First-principles data

B2GP-PLYP-D3(BJ)//ωB97X-D3(BJ) predicts that the gas-phase dissociation Cr(CO)5(NCMe) → Cr(CO)5 + MeCN (NCMe: acetonitrile) (remark: not checked against measurements) has a bond cleavage energy at 0 K of 1.56 eV. CCSD(T)//ωB97X-D3(BJ) gives the gas-phase dissociation YH(OEt)2 → Y(OEt)2 + H (remark: not checked against measurements) a bond cleavage energy at 0 K of 2.92 eV. PBE0-D3(BJ)//ωB97X-D3(BJ) predicts that the reaction Co(CF<sub>3</sub>)(CO)<sub>3</sub>(g) → Co(CF<sub>3</sub>)(CO)<sub>2</sub>(g) + CO(g) (remark: not checked against measurements; a ground state's spin is unsure) has a bond cleavage energy at 0 K of 1.06 eV.